First-principles data

We ran revTPSS on cubic Pt<sub>6</sub>ZnSn intermetallic [Fm-3m, No. 225] and found that its DOS within ~0.4 eV of E<sub>F</sub> is 0.584 states/eV per atom.